Crystal  Symmetry  Functional  Remark  ΔE_mix vs. R3m Sn3PtS7Te and R3m V3PtS7Te [meV per atom]
VSn2PtS7Te  #8  LDA  doubtful: it includes the strain energy of another functional's geometry  55.64